Calculated properties

When Hf2Ti2Si3Ge (space group Pm) is calculated with PBE, the mean density of states in a window of roughly ±0.2 eV centred on EF is 0.320 states/eV per atom. When WMo3Ni4 (space group P-6m2) is calculated with MACE-MPA-0 (machine-learned potential), the shear modulus (VRH average) is 43.07 GPa, the VRH-averaged elastic modulus E is 122.7 GPa, the elastic constant C11 is 336.2 GPa, the elastic constant C12 is 296.6 GPa, the elastic constant C13 is 194.6 GPa and the elastic constant C33 is 409.2 GPa.